Calculated properties

formula	symmetry	case	functional	remark	result	measured
Cr2GaC MAX phase	P63/mmc	-3% biaxial strain in the (0001) plane	DFT-PBEsol	-	calculated Eg 0.0 eV	unstrained Cr2GaC (Cr2AlC type, P63/mmc): band gap 0 eV (a metal, no gap)
Hf4Zr4Mo3WIr4	P-43m	+3% biaxial strain in the (001) plane	DFT-HSE06	-	calculated Eg 0.0 eV	-
monoclinic C8H4Cl2N2	C2/c	at 4 GPa	r2SCAN+D3(BJ)-ATM	-	me* 2.64 m_0	-
Cr2TaNbC4	Imma	Imma order with 62% unlike pairs	DFT-HSE06	not the ground state	net magnetic moment μ 0.6 μB per atom	-
orthorhombic Y2ScGaN4	Fmmm	-	DFT (LDA)	doubtful: it includes the strain energy of another functional's geometry	energy difference ΔE with respect to the Pmm2 ordered configuration 5.776 meV per atom	-
monoclinic TlCuSnTe3	P2_1/m	-	PET-OMAD-S (machine-learned potential)	-	E_form -0.1 eV atom⁻¹	-
triclinic Cd2As2O7	P-1	-	DFT-r2SCAN	-	energy at which optical absorption first reaches 10 per micrometre 4.388 eV; reflectance R at λ = 589 nm 9.642 %; real refractive index (589 nm) 1.901; extinction coefficient at 589 nm 0.000; real refractive index (193 nm) 1.914; extinction coefficient at 193 nm 0.609	-
B7Bi3As2Sb2	R3m	-	PET-MAD-S 1.6 (machine-learned potential)	-	C44 72.18 GPa; νH 0.179; polycrystalline longitudinal elastic wave velocity vl 5.275 km/s; transverse sound velocity vt of the polycrystalline aggregate 3.298 km/s; elastic-constant Debye temperature TD 413.8 K	-